Al₂SiSe in I-42d
functional: r2SCAN meta-GGA
one-dimensional rms displacement of Al atoms at 298 K: 0.101 Å
one-dimensional rms displacement of Si atoms at 298 K: 0.095 Å
one-dimensional rms displacement of Se atoms at 298 K: 0.091 Å

Eu3(BO3)2 in C2/c
functional: r2SCAN meta-GGA
one-dimensional rms displacement of Eu atoms at 298 K: 0.085 Å
one-dimensional rms displacement of B atoms at 298 K: 0.085 Å
one-dimensional rms displacement of O atoms at 298 K: 0.101 Å